## GeSiO4 (R-3)
r²SCAN results
heat of formation: -2.34 eV per atom

## hexagonal Cu1 Ge1 S7 Tm3 (P63), treated as non-magnetic
r²SCAN results
heat of formation: -1.65 eV per atom

## rhombohedral K1 Te2 Tl1 (R-3m)
r2SCAN+rVV10 results
heat of formation: -0.51 eV per atom

## Tl2I3Br (Cmcm)
r2SCAN+rVV10 results
heat of formation: -0.51 eV per atom

## Pb(OH)Cl (P63mc)
r²SCAN results
heat of formation: -1.25 eV per atom
measured: Pb(OH)Cl (laurionite, Pnma): formation enthalpy -110.1 kcal/mol

## CuGa2Se3I (Cm)
r2SCAN+rVV10 results
heat of formation: -0.57 eV per atom

## YSnSbO6 (P321)
HSE06 results
heat of formation: -2.21 eV per atom

## ScPtGe (Pnma)
r²SCAN results
heat of formation: -1.15 eV per atom

## triclinic As2 Ir1 Re1 Te2 (P-1)
r2SCAN+rVV10 results
heat of formation: -0.31 eV per atom

## orthorhombic Cl1 Lu1 S1 (Pmmn)
r2SCAN+D4 results
heat of formation: -2.48 eV per atom

## rhombohedral Cr1 Hf2 In1 Se6 (R-3)
r²SCAN results
heat of formation: -1.18 eV per atom

## monoclinic As1 Li5 O5 (C2/m)
r²SCAN results
heat of formation: -1.96 eV per atom

## hexagonal Br1 H1 Mn1 O1 (P63mc)
r2SCAN+rVV10 results
heat of formation: -1.35 eV per atom

## K2Cd2GeAs (P4mm)
r²SCAN results
heat of formation: -0.33 eV per atom

## tetragonal C1 Ge2 (P42/ncm)
BEEF-vdW results
heat of formation: 0.44 eV per atom

## monoclinic Br2 O1 Y1 (C2/m)
r2SCAN+rVV10 results
heat of formation: -2.42 eV per atom